Calculated properties

crystal & case & theory & remark & result \\
\hline
Si(100)-(2×1) with one OH and one H coadsorbed on each dimer in a non-alternating arrangement along the row & surface Si atom (bonded to H and 2 Si, and to C of the adsorbate; 1.4 Å below the adsorbate-free surface's top heavy atom) beside reacted CO2 (inserted into a surface Si-Si bond), adsorbed at a surface density of 0.85 × 10¹⁴ per cm² & r²SCAN ΔSCF on r²SCAN+rVV10 geometries & other products may be lower & core-level Si 2p3/2 binding energy (from the vacuum level of the adsorbate-free surface, calibrated to one measured line) 104.22 eV; core-level Si 2p3/2 binding-energy shift (relative to the substrate's own line) 0.65 eV; initial-state part of the Si 2p3/2 shift (relative to the substrate's own line) 0.17 eV; final-state (screening) part of the Si 2p3/2 shift (relative to the substrate's own line) 0.48 eV \\
dehydrated a-SiO$_2$ (strained, exposed Si sites, 1.4 free OH nm⁻²) & surface Si atom (bonded to 3 O, and to Cl of the adsorbate; 0.9 Å below the adsorbate-free surface's top heavy atom) beside reacted TaCl5 (inserted into a surface Si-O bond), adsorbed at a surface density of 0.69 × 10¹⁴ per cm² & r²SCAN ΔSCF on r²SCAN+rVV10 geometries & its lab check passed, but had no case like this; one small patch, and a learned potential made the glass; the surface is metastable, as it has a lower form; other products may be lower & core-level Si 2p3/2 binding energy (from the vacuum level of the adsorbate-free surface, calibrated to one measured line) 109.27 eV; core-level Si 2p3/2 binding-energy shift (relative to the substrate's own line) 0.46 eV; initial-state part of the Si 2p3/2 shift (relative to the substrate's own line) 0.71 eV; final-state (screening) part of the Si 2p3/2 shift (relative to the substrate's own line) -0.25 eV \\
uncovered (111) face of CoSi$_2$ with a terminal silicon–cobalt–silicon trilayer & Si atom (in ClHSi; bonded to H and Cl, and to Co and Si of the surface) of reacted SiH2Cl2 (split into ClH2Si (on Co and Si) and Cl (on Co and Si)), adsorbed at a surface density of 0.91 × 10¹⁴ per cm² & RPBE ΔSCF on r²SCAN+rVV10 geometries & its lab check passed, but had no case like this; other products may be lower & core-level Si 2p3/2 binding energy (from the Fermi level, calibrated to one measured line) 100.58 eV; core-level Si 2p3/2 binding-energy shift (relative to the substrate's own line) 1.09 eV \\
hydrogen-passivated Si$_{0.5}$Ge$_{0.5}$(100)-2×1 surface (one H on each dimer atom) & surface Si atom (bonded to H, Si and Ge, and to Si of the adsorbate; 0.1 Å above the adsorbate-free surface's top heavy atom) beside reacted SiH2 (inserted into a surface Ge-Si bond), adsorbed at a surface density of 0.82 × 10¹⁴ per cm² & r²SCAN ΔSCF on r²SCAN+rVV10 geometries & its lab check passed, but had no case like this; one random arrangement of the alloy; other products may be lower & core-level Si 2p3/2 binding energy (from the vacuum level of the adsorbate-free surface, calibrated to one measured line) 104.14 eV; core-level Si 2p3/2 binding-energy shift (relative to the substrate's own line) 0.19 eV; initial-state part of the Si 2p3/2 shift (relative to the substrate's own line) -0.19 eV; final-state (screening) part of the Si 2p3/2 shift (relative to the substrate's own line) 0.38 eV \\
Ru(0001) surface with a monolayer of hydrogen adsorbed at fcc hollow sites & Si atom (in I3Si; bonded to 3 I, and to Ru of the surface) of reacted SiI4 (split into I3Si (on Ru) and I (on Ru)), adsorbed at a surface density of 0.99 × 10¹⁴ per cm² & r²SCAN ΔSCF on r²SCAN+rVV10 geometries & its lab check passed, but had no case like this; other products may be lower & core-level Si 2p3/2 binding energy (from the Fermi level, calibrated to one measured line) 100.85 eV \\
β-Si3N4(0001) with 6.0 F and 6.0 NH per nm² & surface Si atom (bonded to F and 3 N; 1.3 Å below the surface's top heavy atom; one of 9 alike) & PBEsol ΔSCF on r²SCAN+rVV10 geometries & its lab check passed, but had no case like this & core-level Si 2p3/2 binding energy (from the vacuum level, calibrated to one measured line) 107.25 eV; core-level Si 2p3/2 binding-energy shift (relative to the substrate's own line) 0.63 eV \\
clean NiSi(010) (Pnma setting, b the shortest axis) & surface Si atom (bonded to 4 Ni and Si, and to F of the adsorbate; 0.1 Å above the adsorbate-free surface's top heavy atom) beside reacted HF (split into F (on Si) and H (on Si)), adsorbed at a surface density of 0.89 × 10¹⁴ per cm² & RPBE ΔSCF on r²SCAN+rVV10 geometries & its lab check passed, but had no case like this; the thin slab distorts; the surface is metastable, as it has a lower form; other products may be lower & core-level Si 2p3/2 binding energy (from the Fermi level, calibrated to one measured line) 100.11 eV; core-level Si 2p3/2 binding-energy shift (relative to the substrate's own line) 0.43 eV \\
uncovered (111) face of palladium & Si atom (in C3H9Si; bonded to 3 C, and to Pd of the surface) of the adsorbed product of the step SiMe3(NMe2) → SiMe3* + NMe2*, adsorbed at a surface density of 0.95 × 10¹⁴ per cm² & r²SCAN ΔSCF on r²SCAN+rVV10 geometries & its lab check passed, but had no case like this; the product may have lower forms & core-level Si 2p3/2 binding energy (from the Fermi level, calibrated to one measured line) 99.25 eV \\
clean MgO(100) & Si atom (in H9NSi3; bonded to 2 H and N, and to O of the surface) of reacted trisilylamine (rearranged), adsorbed at a surface density of 0.71 × 10¹⁴ per cm² & HSE06 ΔSCF on r²SCAN+rVV10 geometries & its lab check passed, but had no case like this; other products may be lower & core-level Si 2p3/2 binding energy (from the vacuum level of the adsorbate-free surface, calibrated to one measured line) 105.68 eV \\
bare Ir(111) & Si atom (bonded to 4 O) of intact adsorbed Si(OEt)4, coverage 0.98 per nm² & PBEsol ΔSCF on r²SCAN+rVV10 geometries & its lab check passed, but had no case like this & core-level Si 2p3/2 binding energy (from the Fermi level, calibrated to one measured line) 102.29 eV \\
bare Co(0001) & Si atom (in C2H6Si; bonded to 2 C, and to 3 Co of the surface) of reacted SiMe3Cl (split into C2H6Si (on Co), CH3 (on Co) and Cl (on Co)), coverage 1.19 per nm² & RPBE ΔSCF on r²SCAN+rVV10 geometries & its lab check passed, but had no case like this; other products may be lower & core-level Si 2p3/2 binding energy (from the Fermi level, calibrated to one measured line) 99.23 eV \\
hydroxylated monoclinic HfO2(-111), with 2.3 terminal OH and 2.3 bridging OH per nm² & Si atom (bonded to N and 3 C) of intact adsorbed SiMe3(NMe2), coverage 0.76 per nm² & HSE06 ΔSCF on r²SCAN+rVV10 geometries & its lab check passed, but had no case like this & core-level Si 2p3/2 binding energy (from the vacuum level of the adsorbate-free surface, calibrated to one measured line) 105.95 eV \\
(0001)-oriented 4H-SiC with all top-layer Si atoms capped 1:1 by H & surface Si atom (bonded to 3 C, and to O and Ru of the adsorbate; 0.1 Å above the adsorbate-free surface's top heavy atom; one of 2 alike) beside reacted RuO4 (split into ORu (on C and Si) and 3 × OH (with H from the slab, on Si)), adsorbed at a surface density of 1.02 × 10¹⁴ per cm² & PBEsol ΔSCF on r²SCAN+rVV10 geometries & its lab check passed, but had no case like this; other products may be lower & core-level Si 2p3/2 binding energy (from the vacuum level of the adsorbate-free surface, calibrated to one measured line) 105.86 eV; core-level Si 2p3/2 binding-energy shift (relative to the substrate's own line) 0.28 eV \\
bare (001) surface of C54-TiSi$_2$ & surface Si atom (bonded to 2 Si and 4 Ti, and to O of the adsorbate; level with the adsorbate-free surface's top heavy atom) beside intact adsorbed O2, adsorbed at a surface density of 0.64 × 10¹⁴ per cm² & RPBE ΔSCF on r²SCAN+rVV10 geometries & its lab check passed, but had no case like this; the thin slab distorts; the surface is metastable, as it has a lower form; at best metastable, as a reacted form is lower & core-level Si 2p3/2 binding energy (from the Fermi level, calibrated to one measured line) 99.84 eV; core-level Si 2p3/2 binding-energy shift (relative to the substrate's own line) 0.76 eV \\